First-principles data

At the PBEsol level, ordered Ge₀.₁₈₇₅Si₀.₈₁₂₅ in R3m shows a CBM effective mass of 0.26 m₀.